compound & space group & system & functional & result & measured \\
\hline
tetragonal WRh$_2$Al & P4/mmm & (100) in-plane biaxial strain of +2%, no out-of-plane cell relaxation & r2SCAN & D(E) averaged from about 0.2 eV below to about 0.2 eV above E$_F$ 0.308 states/eV per atom; Fermi-surface average of v$_F$ 6.140 10⁵ m/s; E$_{strained}$ − E$_{unstrained}$ 20.60 meV atom⁻¹; mean in-plane stress (negative in compression) 11.26 GPa & - \\
hexagonal SrCuPb & P6$_3$/mmc & using the SrCuGe cell parameters & WC & D(E) averaged from about 0.2 eV below to about 0.2 eV above E$_F$ 0.614 states/eV per atom & - \\
cubic perovskite strontium ferrate(IV) & Pm$\bar{3}$m & ε$_{biax}$ = +2% in the (001) plane & WC & D(E) averaged from about 0.2 eV below to about 0.2 eV above E$_F$ 0.216 states/eV per atom; spin polarization near E$_F$ -21.68 %; highest spin magnetic moment among all atomic sites 2.930 μB & unstrained SrFeO3 (perovskite, Pm-3m): ordered moment = 2.7 μB (for Fe, 77 K, helical spin structure) \\
rhombohedral LuBiO$_2$ & R$\bar{3}$m & under uniaxial strain of -0.75% in the [0001] direction & r2SCAN & D(E) averaged from about 0.2 eV below to about 0.2 eV above E$_F$ 0.113 states/eV per atom; E$_{strained}$ − E$_{unstrained}$ 0.794 meV atom⁻¹; uniaxial stress σ (positive in tension) -1.793 GPa & - \\
tetragonal Sc$_5$In$_4$Ge & P4/mmm & (110) in-plane biaxial strain of +3%, no out-of-plane cell relaxation & r2SCAN & D(E) averaged from about 0.2 eV below to about 0.2 eV above E$_F$ 0.996 states/eV per atom; E$_{strained}$ − E$_{unstrained}$ 18.84 meV atom⁻¹; mean in-plane stress (negative in compression) 4.412 GPa & - \\
hexagonal HfCo$_3$B$_2$ & P6/mmm & using the VCo$_3$B$_2$ cell parameters & OFR2 & D(E) averaged from about 0.2 eV below to about 0.2 eV above E$_F$ 0.453 states/eV per atom; highest spin magnetic moment among all atomic sites 0.001 μB & - \\
rhombohedral Na$_2$Hg$_2$CaBi$_2$ & R$\bar{3}$m & ε$_{biax}$ = +1% in the (0001) plane & r2SCAN+SOC & D(E) averaged from about 0.2 eV below to about 0.2 eV above E$_F$ 0.342 states/eV per atom & - \\
orthorhombic BaLi$_2$Al & Cmcm & - & BEEF-vdW & D(E) averaged from about 0.2 eV below to about 0.2 eV above E$_F$ 0.809 states/eV per atom & - \\